First-principles data

LAK on r2SCAN geometries predicts that an In atom (neighbours O at 2.09, 2.13, 2.20 and 2.36 Å; H at 2.02 Å; nearest metal Ga at 3.01 Å; 1.76 Å from the defect) with the most spin in its sphere at an O vacancy holding one H (charge 0; as H on metal; the missing O was bonded to 3 In; nearest metals In at 1.8 Å, In at 2.0 Å, In at 2.2 Å, Zn at 3.1 Å and Zn at 3.3 Å) in amorphous InGaZnO4 of low density (4.75 g/cm³) (remark: a learned potential made the glass; it may ionize in a larger cell; this form is never the stable one in HSE06) has a net s spin on the atom (in its PAW sphere) of 0.087 electrons, a net p spin on the atom (in its PAW sphere) of 0.062 electrons and a net d spin on the atom (in its PAW sphere) of 0.005 electrons.